Calculated properties

r2SCAN with semicore states predicts that an O atom (bonded to 1 In and 3 Zn at 2.01 to 2.16 Å) in amorphous InZnO_x (In/Zn = 1/3) (pristine structure from quench run 1) (remark: such values missed their lab check; a learned potential made the glass) has an oxygen-17 quadrupolar coupling C_Q of 1.99 MHz.